First-principles data

When Cd-site Bi (Bi(Cd)) in CdPbTe₂ in R3̄m (14.3% Bi) is calculated with DFT-PBE, the mean density of states in a window of roughly ±0.4 eV centred on E_F is 0.167 states/eV per atom.

We ran rev-vdW-DF2 on Mo₄NbZrS₁₂ in Cm and found that its mean density of states in a window of roughly ±0.4 eV centred on E_F is 0.422 states/eV per atom.

When WMo2C3 in P-6m2 is calculated with DFT (r2SCAN), the mean density of states in a window of roughly ±0.4 eV centred on E_F is 0.195 states/eV per atom.

We ran optB88-vdW on W-site Sb (Sb(W)) in TaWSe₃Te in P3m1 (1 in 4) and found that its mean density of states in a window of roughly ±0.4 eV centred on E_F is 0.589 states/eV per atom.

When Hf-site Ta (Ta(Hf)) in TiHf₂N₃ in Immm (25% Ta) is calculated with LAK, the mean density of states in a window of roughly ±0.4 eV centred on E_F is 0.366 states/eV per atom.

We ran DFT-PBEsol on Zr substituting for Nb in HfTaNbC3 in P3m1 (1 in 4) and found that its mean density of states in a window of roughly ±0.4 eV centred on E_F is 0.278 states/eV per atom.

We ran DFT (r2SCAN) on SnGe in P3m1 and found that its mean density of states in a window of roughly ±0.4 eV centred on E_F is 0.117 states/eV per atom.

We ran AM05 on nickel disilicide in Fm3̄m and found that its mean density of states in a window of roughly ±0.4 eV centred on E_F is 0.285 states/eV per atom.

When a neutral N interstitial (Nᵢ) in YbC₆ in P6₃/mmc (56-atom cell) is calculated with DFT (r2SCAN), the mean density of states in a window of roughly ±0.4 eV centred on E_F is 0.341 states/eV per atom.

When N-site Cl (Cl(N)) (site 2 of 4) in ZrHf₅N₆ in P2/m (1 in 12) is calculated with DFT-PBEsol, the mean density of states in a window of roughly ±0.4 eV centred on E_F is 0.308 states/eV per atom.

We ran DFT-PBE on Ta-site Pb (Pb(Ta)) (3-fold site) in NbTaC₂ in P6̄ (16.7% Pb) and found that its mean density of states in a window of roughly ±0.4 eV centred on E_F is 0.411 states/eV per atom.

We ran PW91 on C54 titanium disilicide in Fddd and found that its mean density of states in a window of roughly ±0.4 eV centred on E_F is 0.361 states/eV per atom.

When a freestanding sheet of SnTiSe₄ is calculated with DFT-PBE, the mean density of states in a window of roughly ±0.4 eV centred on E_F is 0.281 states/eV per atom.

When Mo3Ru6Co in P3m1 is calculated with DFT (r2SCAN), the mean density of states in a window of roughly ±0.4 eV centred on E_F is 0.927 states/eV per atom, the spin polarization near the Fermi level is -5.24 % and the highest spin magnetic moment among all atomic sites is 1.902 μ_B.

When WK₂Br₆ in Fm3̄m is calculated with WC (remark: doubtful), the mean density of states in a window of roughly ±0.4 eV centred on E_F is 0.737 states/eV per atom.

We ran DFT-PBEsol on MnSc₂S₃ in Immm (remark: not the ground state) and found that its mean density of states in a window of roughly ±0.4 eV centred on E_F is 0.506 states/eV per atom, its spin polarization near the Fermi level is -20.06 %, its highest spin magnetic moment among all atomic sites is 3.904 μ_B, its intraband plasma frequency ω_p (isotropic average) is 4.687 eV, its direction-averaged ρλ is 12.37 10⁻¹⁶ Ω m² and its mixing energy relative to ScS and MnS in the Fm3̄m structure is -3.281 meV atom⁻¹.

We ran DFT-PBE on Zr-site vanadium in Ti₃ZrN₄ in Cmmm (1 in 4) and found that its mean density of states in a window of roughly ±0.4 eV centred on E_F is 0.429 states/eV per atom, its spin polarization near the Fermi level is -0.12 %, its cell spin magnetic moment is 0.514 μ_B and its highest spin magnetic moment among all atomic sites is 0.657 μ_B.

We ran DFT-PBEsol on V₂Al₃As₃ in R32 and found that its mean density of states in a window of roughly ±0.4 eV centred on E_F is 0.641 states/eV per atom, its spin polarization near the Fermi level is -10.86 % and its highest spin magnetic moment among all atomic sites is 1.061 μ_B.

We ran DFT-PBEsol on NbWS₃Te in P3m1 (remark: doubtful) and found that its mean density of states in a window of roughly ±0.4 eV centred on E_F is 0.481 states/eV per atom.

We ran DFT (LDA) on TiZrHfN₃ in P3m1 and found that its mean density of states in a window of roughly ±0.4 eV centred on E_F is 0.333 states/eV per atom.

We ran DFT-PBE on Se substituting for Sb (next to 1 Ge and 3 Sn) in SnGeSb2 in R3m (25% Se) and found that its mean density of states in a window of roughly ±0.4 eV centred on E_F is 0.405 states/eV per atom.

When Se-site Cl (Cl(Se)) in 1T-platinum(IV) selenide (1 in 18) is calculated with DFT (LDA), the mean density of states in a window of roughly ±0.4 eV centred on E_F is 0.318 states/eV per atom.

We ran DFT-PBEsol on Ru-site Pd (Pd(Ru)) in RuBiO₃ in R3c (25% Pd) and found that its mean density of states in a window of roughly ±0.4 eV centred on E_F is 0.532 states/eV per atom.

We ran DFT (LDA) on N-site O (O(N)) (next to 3 Ti and 3 Zr) in TiZrN₂ in R3̄m (1 in 16) and found that its mean density of states in a window of roughly ±0.4 eV centred on E_F is 0.362 states/eV per atom.